According to harmonic transition-state theory on rev-vdW-DF2, N(CH3)2 loss from adsorbed Al(N(CH3)2)(EtCp) to give Al(EtCp)* + N(CH3)2* on Al/Ru-terminated RuAl(110) (remark: this method missed its lab check on barriers) has a log10 of the reverse rate coefficient in s⁻¹ per surface site at 300 °C, for unit coverages of the reacting species of 8.1.
At the PBE0-D3(BJ)/SMD//B3LYP-D4 level, the aqueous cleavage of the Ge-Si bond of GeH(SiH3)2-SiH3 (a cluster model of SiGe) by NH2O⁻ (3 further explicit waters, etchant at 1 mol/L, direct path with no adduct) (remark: this method missed its lab check; no saddle was found, so a constrained structure stands in for it; in ωB97M-V/SMD it lies below a neighboring minimum, so is no barrier from that side) shows a G(TS1) − G(separated reactants) for Ge-O formation and Ge-Si cleavage at 25 °C of 120.2 kJ mol⁻¹.
At the RPBE on r2SCAN geometries level, a Ga substitutional on N (Ga_N) in WN [Pm-3m] (chemical potentials bounded by the elemental phases or spontaneous vacancy formation, competing compounds not considered) (remark: not checked against measurements) shows a Ga impurity formation energy in the W-rich limit, referenced to bulk Ga of 2.73 eV and a Ga impurity formation energy in the N-rich limit, referenced to bulk Ga of 3.21 eV.
According to PBEsol on rescaled r2SCAN geometries, one additional Cl atom incorporated in an amorphous Ta50N32O18 matrix (in one cell, at the highest saddle of the easiest endless path, with nearby atoms Ta 2.30, Ta 2.33, Ta 2.45, N 2.48, N 2.62, Ta 2.65, Ta 2.90 Å away, without zero-point energy) (remark: not checked against measurements; a cell of the glass isn't fully settled; the settled glass's own saddles weren't calculated, which makes the barrier unsure; a most stable site has a host atom moved to another place, and a lower one may have been missed; an unconverged hop may be higher; for H in metallic glasses such barriers are mostly above the measured ones; a learned potential made the glass) has an activation energy for diffusion of 5.19 eV.
According to transition-state theory on RPBE with PBEsol's prefactor, a single Nb adatom at an A step (with a square microfacet) of Ru(0001) (remark: the same calculation in r2SCAN+rVV10 missed its lab check on barriers) has a single-path rate of adatom descent at the step via the hopping mechanism at 25 °C of 0.0097 s⁻¹, a single-path rate of adatom descent at the step via the hopping mechanism at 100 °C of 7.4 s⁻¹, a single-path rate of adatom descent at the step via the hopping mechanism at 250 °C of 14000 s⁻¹ and a single-path rate of adatom descent at the step via the hopping mechanism at 400 °C of 960000 s⁻¹.
According to PBEsol, the band of the bend of CH bonded to two C and Ru (mixed with the C-C stretch of CH bonded to two C and Ru; the highest in wavenumber of 4 such; one mode per cell) at the reacting site after the step N-H* + Ru(EtCp)(dmpd) → N-Ru(EtCp)* + Hdmpd (dmpd = 2,4-dimethylpentadienyl) on β-Si3N4(0001) with surface densities of 6.0 nm⁻² for NH2 and 6.0 nm⁻² for NH (1.5 nm² surface cell) (remark: such values missed their lab check in r2SCAN+rVV10; the product may have lower forms) has a harmonic frequency of 1380 cm⁻¹.
At the DD-RSH-CAM level, an Ag substitutional on Al (Ag_Al) in ordered Ga0.5Al0.5Sb [P-4m2] (ordered alloy) shows a most positive thermodynamically stable charge state of 0.00 e and a lowest stable charge state q of -2 e.
According to HSE06 on r2SCAN geometries, an In atom (neighbours O at 2.13, 2.16, 2.18, 2.21 and 2.61 Å; H at 1.81 Å; nearest metal In at 3.24 Å; 1.81 Å from the defect) at interstitial H (charge -1; as H on metal; nearest metals In at 1.8 Å, In at 1.9 Å, In at 3.0 Å, In at 3.4 Å and Zn at 3.7 Å) in amorphous InZnO_x (In/Zn = 2/1) (remark: such values missed their lab check, which had only other elements; a learned potential made the glass; usually not the lowest form at this charge; includes a lasting rearrangement of the glass) has a ¹¹⁵In C_Q of 218 MHz and a quadrupolar asymmetry of 0.84.
At the optB88-vdW//rev-vdW-DF2 level, Mo(CH3)Cl3* + H* → MoCl3* + CH4* on Mo(111) (remark: this method puts whole depositions too far uphill) shows a reaction energy E_rxn, non-interacting separate adsorbates of -0.35 eV.
According to rev-vdW-DF2 with HSE06 band edges, a Ce substitutional on Zn (Ce_Zn) in wurtzite ZnO (using elemental reference phases for the atomic chemical potentials) (remark: not checked against measurements) has an E_form (EF at midgap) of -4.48 eV.
According to detailed balance with unit sticking on optB88-vdW//rev-vdW-DF2, Al(CH3CH(CH2)CH3)F2 on Al-terminated D0_23 ZrAl3(110) (remark: the same calculation in rev-vdW-DF2 missed its lab check on binding energies) has a log₁₀ of the desorption rate coefficient in s⁻¹ at 200 °C of -4.8, a log₁₀ of the desorption rate coefficient in s⁻¹ at 300 °C of -0.9 and a log₁₀ of the desorption rate coefficient in s⁻¹ at 400 °C of 1.9.
At the binary-encounter-Bethe (BEB) theory on Hartree-Fock orbitals with an ωB97M-V threshold level, gaseous SiH2(PH3) (name: dihydrido(phosphine)silicon) (remark: this method missed its lab check) shows a σ_max (total electron-impact ionization) of 9.66 Å².
At the DD-PBE0 on HSE06 geometries level, Si on Hf's site next to Sn on Hf's site in monoclinic HfO2 [P21/c] (charge +1, spin 1/2, about C1 symmetry) shows a net spin magnetization summed over all Hf sites of -0.02 electrons, a net spin magnetization summed over all O sites of 1.02 electrons, a net spin magnetization summed over all Si sites of -0.01 electrons and a net spin magnetization summed over all Sn sites of 0.00 electrons.
According to PBEsol on rescaled r2SCAN geometries, a free-standing (100) slab, 1.76 nm thick, of Nb3Al [Pm-3n] (13-atomic-layer slab, Al/Nb termination on both surfaces, T = 300 K, transport along the higher-conductivity in-plane <100> direction) (remark: not checked against measurements; functionals differ widely on its moments) has a ballistic conductance per unit width at E − EF = -0.2 eV of 10.4 G₀/nm, a ballistic conductance per unit width at E − EF = -0.1 eV of 9.77 G₀/nm, a ballistic conductance per unit width at E − EF = +0.1 eV of 10.7 G₀/nm and a ballistic conductance per unit width at E − EF = +0.2 eV of 10.8 G₀/nm.
According to HISS, the C interstitial (C_i) in baddeleyite (ZrO2) (spin state with total moment 1 μB for defect charge +3 and 0 μB for defect charge +2, metastable form of the defect at charge +3) (remark: one charge is never the lowest (negative U); this method missed its lab check) has a (3+/2+) thermodynamic transition level above the valence band edge of 1.45 eV and a (3+/2+) thermodynamic transition level below the conduction band edge of 4.68 eV.
At the HSE06 level, a Pt substitutional on Ge (Pt_Ge) in ordered GeSe0.75S0.25 [P-1] (ordered alloy, Wyckoff position 2i with 1 S and 2 Se neighbors at an average distance of 2.53 Å) (remark: a charge may not be stable; a further charge may be stable) shows a most positive thermodynamically stable charge state of 1 e.
According to r2SCAN with HSE06 band edges, an Au substitutional on Ti (Au_Ti) in tetragonal BaTiO3 [P4mm] (remark: the perfect host is probably unstable at 0 K; spin-orbit coupling matters here, and is left out; less sure for a partly filled d or f shell; the host's gap is unsure) has a (1+/1-) thermodynamic transition level above the valence band edge of 1.38 eV, a (1+/1-) thermodynamic transition level below the conduction band edge of 1.93 eV, a (1-/2-) thermodynamic transition level above the valence band edge of 2.25 eV, a (1-/2-) thermodynamic transition level below the conduction band edge of 1.05 eV, a (2-/3-) thermodynamic transition level above the valence band edge of 2.71 eV and a (2-/3-) thermodynamic transition level below the conduction band edge of 0.60 eV.
According to rev-vdW-DF2, an ordered monolayer of the alcohol C8H18O (R-OH → RO* + H*, R = octyl, H* on a surface anion) on pristine AlN(10-10) (3.24 molecules per square nanometre, with 1 in the computational cell) (remark: not checked against measurements) has a monolayer formation energy per molecule from the uncoated substrate and the vapor (negative values favorable) of -3.73 eV and an area-normalised energy of reaction between the uncoated substrate and the vapour (negative when exothermic) of -12.1 eV/nm².
At the optB88-vdW on rev-vdW-DF2 geometries level, an ordered monolayer of the amine C4H11N (R-NH2 → RNH2*, R = butyl) on bare WC(0001), ending in W (remark: this kind of calculation missed its lab check) shows an optimal packing density among 3.9, 4.55 and 5.47 (lowest energy per molecule) of 3.90 molecules/nm².
At the r2SCAN+rVV10 level, W/Ir(111) (single adatom, B step, triangular microfacet) (remark: this method missed its lab check on barriers; the search for paths was incomplete; the adatom is metastable, as it's lower once it enters or rearranges the surface; a saddle lies slightly off the traced path; the program warned about an electronic state) shows a migration barrier along the step bottom, by hopping of 1.037 eV.
At the RPBE//rev-vdW-DF2 level, SiH3SiHSiH3 adsorbed on Si-terminated NbSi2(10-12) precovered with 16.3 F per nm² (1.53 nm² cell) (remark: the same calculation in rev-vdW-DF2 missed its lab check on clean surfaces; the surface itself rearranges; the layer rearranges into a lower form than its reference; an adsorbed state may be short-lived; the layer has a lower arrangement that the search missed; may include a further rebuilding of the surface) shows a change in E_ads with respect to the pristine surface (positive = less strongly bound) of 1.30 eV.
At the optB88-vdW//rev-vdW-DF2 level, the reaction SiH3N(CH3)2* → SiH2N(CH3)2* + H* on Si-terminated tetragonal MoSi2(112) precovered with 2.4 (CH3)3CN per nm² (1.65 nm² cell) (remark: the same calculation in rev-vdW-DF2 missed its lab check on clean surfaces' barriers) shows a forward barrier Ea,fwd, referenced to the adsorbed reactant of 1.23 eV and an ETS − E(gas-phase reactant) of 0.71 eV.
According to transition-state theory on RPBE//r2SCAN+rVV10, the reaction GeCl2(g) → GeCl2* (addition to dangling bonds; the Ge atom bridges the two sites) at two bonded surface atoms (bare Ge and bare Ge) on H-terminated Ge(110) except at the reaction site (1.36 nm² supercell) (remark: r2SCAN+rVV10 missed its lab check on barriers; a barrierless path may exist; a lower path may exist) has a log10 of the gas-surface reaction rate in s⁻¹ per free site at a reactant gas pressure of 1 Torr and 400 °C of 0.3, a log10 of the gas-surface reaction rate in s⁻¹ per free site at a reactant gas pressure of 1 Torr and 500 °C of 0.5 and a log10(k/s⁻¹) from the adsorbed state at 300 °C of 10.7.
According to HSE06, oxygen vacancy with incorporated nitrogen near the interface between amorphous HfO2 and the amorphous InGaZn4O7 beneath it (depth in a-HfO2 = 1.0 Å, relative to interface 1) (remark: one site in one model) has a net spin moment of the cell at charge +5 of 0.00 μ_B, a N–O bond length, the shortest bond of the N atom, in charge state +5 of 1.202 Å and an IAO charge on the nitrogen atom (q = +5) of 0.33 e.
According to HSE06, a vacant O site near the interface between SiO2 and relaxed Si0.25Ge0.75(001) (1.6 Å deep in the a-SiO2 layer measured from interface 2, bonded to 2 Si) (remark: one site in one model) has a net spin moment of the cell at charge +2 of 0.00 μ_B and a closest Si–Si distance across the vacancy at charge +2 of 4.40 Å.
At the r2SCAN ΔSCF on r2SCAN+rVV10 geometries level, a C atom (in C4H11NSi; bonded to 3 H and N; one of 2 alike) of the adsorbed product of the step O-SiMe2(NMe2)* + H → O-SiMe(NMe2)(CH2)* + H2 (earlier: SiMe2(NMe2)2 binds at O-H and loses NMe2 as HNMe2) on α-cristobalite SiO2(101) with 4.9 single silanols per nm² (coverage 0.61 per nm²) (remark: not checked against measurements; the product may have lower forms) shows a C 1s core-electron binding energy shift (ΔCEBE) from C with 3 H and one N as bonded neighbors in an isolated Me2Si(NMe2)2 molecule of 0.17 eV.
According to HSE06 on r2SCAN geometries, an O atom (bonded to 2 In, 1 Ga and 1 Zn; 2.79 Å from the defect) at interstitial H (charge -1; as H on metal; nearest metals Zn at 1.8 Å, In at 1.8 Å, In at 2.7 Å, Zn at 3.3 Å and Zn at 3.3 Å) in amorphous phase of In-Ga-Zn-O with 3:2:1 cation stoichiometry (remark: such values missed their lab check; a learned potential made the glass; usually not the lowest form at this charge) has an oxygen-17 quadrupolar coupling C_Q of 1.56 MHz.
At the HSE06 level, Mn on Ga's site in zinc-blende GaAs [F-43m] (charge -1, spin 5/2, about Td symmetry, nucleus: Ga with 4 As at 2.44 to 2.46 Å, 8.03 Å from the atom with the most spin, mean of 12 alike) shows a Voronoi spin population of the atom of 0.002 electrons and a l = 1 component of the spin population in the atom's PAW sphere of 0.001 electrons.
At the r2SCAN level, an additional antimony atom in the amorphous WSi2 matrix (optimized from starting points in the largest free-volume pockets, avg. over sites) (remark: a learned potential made the glass) shows a Bader partial charge of antimony at rest, not at the saddle point of -0.03 e, a Bader volume of Sb at its equilibrium site of 20.4 Å3, a Sb magmom, relaxed site of 0 μ_B and a nearest-neighbour distance from Sb at its equilibrium position of 2.62 Å.
According to HSE06 (relaxed in HSE06), interstitial H in amorphous In-Si oxide (In:Si = 14:1) (152-atom sample no. 5) (remark: a learned potential made the glass; not checked against measurements; the RPA puts such levels lower in energy) has an E_CBM − ε(+1/-1) for the lowest-energy site at each q (hydride only at q = -1) of -1.43 eV and an Ec − E(+1/-1), lowest-energy site for each charge state of -1.03 eV.
According to r2SCAN, the 108 O atoms in Ga2O3 in the amorphous state (pristine structure from quench run 8) (remark: not checked against measurements; a learned potential made the glass) has an initial-state O 1s core-level shift (CLS) from the mean binding energy of all O sites, averaged over the 102 with 3 Ga nearest neighbours of 0.01 eV and an initial-state O 1s core-level shift (CLS) from the mean binding energy of all O sites, averaged over the 5 with 4 Ga nearest neighbours of 0.00 eV.
At the rev-vdW-DF2 level, SiH2Cl adsorbed on Ni/Si-terminated NiSi(111) precovered with 0.6 iPr-dad per nm² (1.54 nm² cell, iPr-dad: 1,4-diisopropyl-1,4-diazabutadiene) shows a shortest Si(adsorbate)–Si(surface) bond length of 2.34 Å, a silicon–hydrogen bond length in the adsorbate of 1.50 Å and a silicon–chlorine bond length in the adsorbate of 2.10 Å.